DFT results

| formula | space group | theory | remark | formation energy per atom [eV atom⁻¹] |
|---|---|---|---|---|
| tetragonal HfTiRuZn | I4/mmm, tetragonal | PBEsol | - | -0.4 |
| TaAuCuZn | F-43m | r2SCAN+SOC | - | 0.0 |
| monoclinic NaLiZnSiSe4 | Pc, monoclinic | PBEsol+D3(BJ) | - | -0.7 |
| monoclinic ordered Ba0.25Sr0.75HgIn | Pm, monoclinic | BEEF-vdW | - | -0.4 |
| hexagonal Ti4GeC2S | P-6m2, hexagonal | r2SCAN+rVV10 | - | -1.2 |
| monoclinic Al5N2As3 | Cm, monoclinic | AM05 | doubtful: it includes the strain energy of another functional's geometry | -0.6 |
| monoclinic ordered CdSe0.75Te0.25 | Cm, monoclinic | LDA | doubtful: it includes the strain energy of another functional's geometry | -0.5 |
| In4AlAs3Sb2 | Cm | GAM | doubtful: it includes the strain energy of another functional's geometry | 0.0 |
| hexagonal CaZnOS | P63mc, hexagonal | LDA | doubtful: it includes the strain energy of another functional's geometry | -2.1 |
| tetragonal NbBiO5 | P4/n, tetragonal | r2SCAN+rVV10 | - | -1.7 |
| rhombohedral YTi2 | R-3m, rhombohedral | HSE06 | - | 0.3 |
| Au2Ga2SeS3 | Cm | HSE06 | - | -0.5 |
| tetragonal Hf4PtPd | P4/mmm, tetragonal | LDA | doubtful: it includes the strain energy of another functional's geometry | -0.6 |
| orthorhombic CuGaAl2 | Cmcm, orthorhombic | SevenNet-l3i5 (machine-learned potential) | - | -0.1 |
| rhombohedral Ga4Al3P3Sb4 | R3m, rhombohedral | LDA | - | -0.2 |
| Ta2Ti3Mn | R-3m | SOGGA | - | -0.1 |
| Mo3Ge2Sn | P3m1 | r2SCAN | - | 0.6 |
| tetragonal Mg2LaNbO6 | I4/m, tetragonal | WC | doubtful: it includes the strain energy of another functional's geometry | -2.5 |
| AgCdI3 | C2/m | LDA | - | -0.7 |
| tetragonal Zr2ZnGa | P4/mmm, tetragonal | HSE06 | doubtful: it includes the strain energy of another functional's geometry | -0.4 |
| triclinic CuAgHgGeSe3Te | P1, triclinic | optPBE-vdW | - | -0.2 |
| trigonal Pb6SSe4Te | P3m1, trigonal | r2SCAN | - | -0.6 |
| cubic K3VSe4 | I-43m, cubic | PBEsol | - | -1.0 |
| ZrTaRh2 | P4/mmm | SevenNet-0 (machine-learned potential) | doubtful: it relaxed to a cell whose proportions differ from the given one's by over 8% | -0.6 |
| tetragonal CaLaRh2 | P4/mmm, tetragonal | PET-OMat-S (machine-learned potential) | - | -0.5 |
| monoclinic AgSb3S6 | C2/m, monoclinic | LDA | - | -0.2 |
| NaAlSi | P4/nmm | PET-OMAD-S (machine-learned potential) | - | -0.1 |
| rhombohedral ordered Cd0.5Hg0.25Zn0.25Se | R3m, rhombohedral | PBEsol | - | -0.5 |
| rhombohedral Hf2PdTe6 | R-3, rhombohedral | PBEsol | - | -0.6 |
| orthorhombic La2Ag4Zn3In | Amm2, orthorhombic | PET-OMAD-S (machine-learned potential) | doubtful: it relaxed to a cell whose proportions differ from the given one's by over 8% | -0.2 |
| monoclinic Ca3Al2As4 | C2/c, monoclinic | r2SCAN | - | -1.2 |
| rhombohedral K5CuSb2 | R-3m, rhombohedral | PET-OMat-S+D3(BJ) (machine-learned potential) | - | -0.4 |